Computed values

According to r2SCAN, Zr5Sn3S (P63/mcm) has an elastic shear modulus of 75.6 GPa, a Young's modulus E of 188 GPa, a Poisson's ratio of 0.24, a calculated density of 7.38 g/cm³, a hydrostatic bulk modulus of 121 GPa and an A^U of 0.02.
At the r2SCAN level, EuCo₂Ga₃ (Cmcm) shows an optical reflectivity R at 450 nm of 47 %, an optical reflectivity R at 550 nm of 52 %, an optical reflectivity R at 633 nm of 52 % and an optical reflectivity R at 650 nm of 52 %.
At the r2SCAN+U level, Mn₁₃Cr₃O₃₂ (C2/m) shows a mean Bader charge on manganese atoms of 1.99 e, a mean Bader charge on chromium atoms of 2.06 e and a mean Bader charge on oxygen atoms of -1.00 e.
At the r2SCAN level, LiSbS₂ (R3̄) shows a 11 component of the elastic stiffness tensor in Voigt notation of 51.4 GPa, a 12 component of the elastic stiffness tensor in Voigt notation of 10.7 GPa, a 13 component of the elastic stiffness tensor in Voigt notation of 11.7 GPa, a 33 component of the elastic stiffness tensor in Voigt notation of 34.7 GPa, a 44 component of the elastic stiffness tensor in Voigt notation of 13.3 GPa and a 14 component of the elastic stiffness tensor in Voigt notation of -1.3 GPa.
According to r2SCAN+rVV10, C₈H₆N₄ (P1̄) has a mean Bader charge on carbon atoms of 0.27 e, a mean Bader charge on hydrogen atoms of 0.11 e and a mean Bader charge on nitrogen atoms of -0.71 e.
According to r2SCAN+rVV10, Ba₃GeAs (P2₁/m) has a mean Bader charge on barium atoms of 1.04 e, a mean Bader charge on germanium atoms of -1.25 e and a mean Bader charge on arsenic atoms of -1.88 e.
At the r2SCAN level, Rb₂LiZnF₆ (R3̄m) shows an average QTAIM atomic volume of Rb of 22.8 Å^3, an average QTAIM atomic volume of Li of 3.1 Å^3, an average QTAIM atomic volume of Zn of 7.3 Å^3 and an average QTAIM atomic volume of F of 14.1 Å^3.
At the r2SCAN+rVV10 level, C₆H₁₅CdN₉O₃ (Cc) shows an effective mass mn* for electrons 5° away from the c axis of 11 m₀, an effective mass of electrons along the crystallographic b axis of 11 m₀ and an electron effective mass at 5° from the normal to the bc plane of 14 m₀.
According to r2SCAN, Ga5Al (Cmmm) has an imaginary part of the dielectric constant due to interband transitions at 3 eV of 4.3 and an imaginary part of the dielectric constant due to interband transitions at 5 eV of 0.82.
According to r2SCAN+rVV10 shifted to the HSE06 gap, C24H26N4O4 (P-1) has a n (λ = 589 nm, E at 50° to c) of 1.53, a refractive index at 589 nm in a direction 31° from the b axis of 1.86 and an index of refraction at 589 nm approximately perpendicular to the bc-plane of 2.27.
According to r2SCAN, Sc₆C₂Bi₃ (I4/mmm) has an EFG Vzz (C) of -0.21 ×10²¹ V/m² and a ηQ(C) of 0.00.
At the r2SCAN level, HfSiAs (P4/nmm) shows a mean interband ε″ (800–2500 nm) of 16.
At the r2SCAN+U level, Ba₃CoRu₂O₉ (P3̄m1) shows a density of states effective mass for electrons of 13 m₀, a CB effective density of states at room temperature of 1.1e+21 cm⁻³, a gap to the next-higher conduction band in the same spin channel of 0.07 eV, a hole effective mass of 5.3 m₀, a valence band DOS mass of 9.6 m₀ and an effective DOS Nv (T = 300 K) of 7.5e+20 cm⁻³.
At the r2SCAN+U level, Na₄CoRh₃O₈ (R3̄m) shows an effective mass of electrons in the (001) plane of 1.9 m₀ and a c-axis electron effective mass of 1.8 m₀.
According to r2SCAN, Na₂InAlF₆ (R3) has an effective mass of electrons in the (001) plane of 1.1 m₀ and a c-axis electron effective mass of 0.70 m₀.
At the HSE06 level, Fe₂B₂O₅ (iron pyroborate) (P1̄) shows a size of the largest magnetic moment inside any iron atomic sphere of 3.44 μ_B.
According to HSE06, AcScO₂Se (P4mm) has a calculated Eg (direct) of 4.42 eV, a calculated SOC-corrected band gap of 3.47 eV and a calculated lowest direct energy gap with spin–orbit effects of 4.20 eV.
According to r2SCAN+U, NaCu2UCl8 (P-1) has an E above hull of 25 meV per atom and a calculated density of 3.49 g/cm³.
At the r2SCAN+U level, CsSn₂MoF₈ (P1̄) shows a m(Mo) of 1.77 μ_B.
According to r2SCAN, Ca₂Al₃Ge (R3̄m) has a mean Bader charge on calcium atoms of 1.28 e, a mean Bader charge on aluminum atoms of -0.26 e and a mean Bader charge on germanium atoms of -1.78 e.
At the r2SCAN level, Ti₆SnSb (Pm3̄) shows a 400–700 nm absorption cross section per volume of a sphere in water in the small-particle limit of 16 μm²/μm³ and a 700–1350 nm absorption cross section per volume of a sphere in water in the small-particle limit of 4.6 μm²/μm³.
At the r2SCAN level, TiV₄Fe₅ (P4/mmm) shows an average volume per atom of 13 Å^3/atom.
According to HSE06, InGa₂SnS₆ (C2/c) has a calculated electronic band gap of 0.0 eV.
At the r2SCAN level, Mn₃Fe₅ (Cmmm) shows an imaginary part of the dielectric constant due to interband transitions at 3 eV of 16 and an imaginary part of the dielectric constant due to interband transitions at 5 eV of 6.8.